Calculated properties

When a substitutional Al impurity at the C site in K2MgC2O6 [R-3m] (1 in 8) is calculated with r²SCAN, the a-axis length is 5.247 Å, the lattice constant c is 17.17 Å, the mean dopant–neighbour distance over the 3 closest atoms is 1.668 Å and the change in cell volume per atom is 3.591 %.

We ran HSE06 on a (100) slab of La2Sc2Bi2P [I4/mmm] (7.3 Å film) and found that its work function φ is 3.18 eV.

We ran r²SCAN on Sr3CaF8 [I4/mmm] and found that its a-axis length is 5.707 Å and its lattice constant c is 11.40 Å.

When a (11-20) slab of BaLa2Co [P-3m1] (4.1 Å film) is calculated with HSE06, the N(E) within ~0.2 eV of EF is 1.120 states/eV per atom.

As measured, NiBi (P63/mmc) has a formation enthalpy of -7.8 kJ/mol. We ran HSE06 on NiBi [Cmcm] (remark: doubtful: it includes the strain energy of another functional's geometry) and found that its formation energy per atom is 0.03 eV per atom.

When Ba2Mg2Au2SiGe3 [C2] is calculated with PET-MAD-S 1.6 (machine-learned potential), the formation energy per atom is -0.59 eV per atom.

We ran HSE06 on a (010) slab of CaAg2ZnF8 [C2/m] (6.9 Å film) and found that its calculated minimum vertical band gap is 0.299 eV.

We ran PBEsol on CrIr3 [Pmmn] and found that its formation energy per atom is -0.21 eV per atom.

When BaCaAs2 [P-6m2] is calculated with PET-OMat-S+D3(BJ) (machine-learned potential), the frequency of the lowest Γ-point optical mode (negative values denote imaginary frequencies) is 84.04 cm-1.

We ran PBEsol on potassium hexachloromanganate(IV) [Fm-3m] (remark: doubtful) and found that its directional harmonic mean hole mass ⟨1/mh*⟩⁻¹ is 1.341 m₀.

When Ba5Ca [P-62m] is calculated with PET-OMAD-S (machine-learned potential), the formation energy per atom is 0.01 eV per atom.

We ran LDA on a (100) slab of Ru2GeSi [P2_1] (9.5 Å film) (remark: doubtful: it includes the strain energy of another functional's geometry) and found that its E_surf is 2.41 J m⁻².

When the (001) surface of ZrB12 [Fm-3m] (7.4 Å film) is calculated with HSE06, the N(E) within ~0.2 eV of EF is 0.176 states/eV per atom.

We ran HSE06 on a (010) slab of barium magnesium tetrafluoride (about 7 Å thick, with H for the outermost F) and found that its calculated minimum vertical band gap is 4.476 eV.

We ran r²SCAN+SOC on a substitutional Al impurity at the Sn site in NiAs-type SnCu (1 in 16) and found that its N(E) within ~0.4 eV of EF is 0.277 states/eV per atom.

We ran DD-RSH-CAM on wurtzite beryllium monoxide and found that its median photon energy of the optical transitions is 18.76 eV.

When Rh substituting for Ge in α-cristobalite GeO2 [P41212] (1 in 8) is calculated with r²SCAN, the a-axis length is 4.763 Å, the lattice constant c is 7.521 Å, the mean dopant–neighbour distance over the 4 closest atoms is 1.902 Å and the change in cell volume per atom is -3.457 %.

We ran r²SCAN+rVV10 on a neutral missing Hf atom (next to 3 S) in Hf3S3Se2Te [P3m1] (36-atom cell, from the pure elements) (remark: doubtful: it includes the strain energy of another functional's geometry) and found that its formation energy is 5.02 eV.

When Cs2AgAuCl2Br4 [I4/mmm] is calculated with PBEsol, the formation energy per atom is -1.09 eV per atom.

We ran PET-OMAD-S (machine-learned potential) on CdHgS2 [R3m] and found that its formation energy per atom is -0.41 eV per atom.

We ran PBEsol on NaLi3Mn2Br4Cl4 [Pm] and found that its formation energy per atom is -1.42 eV per atom.

We ran HSE03 on a (110) slab of Mn2GaGe [I4mm] (7.7 Å film) and found that its work function φ is 4.27 eV.

We ran HISS on a (010) slab of Cd3Hg2S4Te [Imm2] (8.5 Å film) and found that its calculated bandgap energy is 1.55 eV.

In experiments on ZnO (wurtzite, P63mc), the electron affinity is 4.35 eV. When a (001) slab of zinc monoxide [Pnma] (7.8 Å film) is calculated with HSE06, the E_vac − E_CBM is 3.19 eV.

We ran HSE06 on a neutral missing O atom (next to 1 Sn and 3 Zn) in Zn4SnGeO8 [C2/m] (28-atom cell) and found that its calculated largest energy gap near the Fermi level is 2.329 eV and its calculated ε(lowest unoccupied) − ε(highest occupied) is 2.329 eV.

When a substitutional Si impurity at the Al site (site 2 of 7) in Al7P3As4 [R3m] (1 in 21) is calculated with PET-OMat-S (machine-learned potential), the ΔE_sub is 1.52 eV.

We ran HISS on Sn6GeSi5 [Pm] and found that its N(E) within ~0.4 eV of EF is 0.014 states/eV per atom.

When a (101) film of WRh3Al2 (about 11 Å thick ({301} on the underlying tetragonal axes)) is calculated with HSE06, the N(E) within ~0.2 eV of EF is 0.262 states/eV per atom.

We ran MACE-MPA-0 (machine-learned potential) on K2SrPbGe2O7 [P3] and found that its formation energy per atom is -1.94 eV per atom.

We ran r²SCAN on the (010) surface of ScCuGa2 [Cmcm] (9.6 Å film) and found that its E_surf is 1.24 J m⁻².

We ran r²SCAN on the (110) surface of Zr4TiN5 [I4/m] (10.0 Å film) and found that its E_surf is 2.33 J m⁻².

We ran HSEsol on a (110) slab of PdAsO4 [I4_1md] (4.6 Å film) and found that its calculated bandgap energy is 0.00 eV.